Within PBE, NiCu in P-6m2 is found to have a Fermi velocity averaged over the Fermi surface of 3.289 10⁵ m/s and a largest atomic spin magnetic moment of 0.224 Bohr magnetons.
hexagonal ZrN in P6_3/mmc (-1.5% equibiaxial strain in (11-20), other strain components zero) was studied in SCAN (remark: doubtful), where its Fermi velocity averaged over the Fermi surface equals 4.825 10⁵ m/s.